First-principles data

Al$_{3}$P$_{2}$N, two-dimensional crystal
functional: DFT (PBE)
E$_{vac}$ − E$_{VBM}$: 4.71 eV

NbWSi$_{4}$ (#12), -0.75% uniaxial strain along [010]
functional: PET-OMAD-S (machine-learned potential)
volume per atom: 13.8 Å^3/atom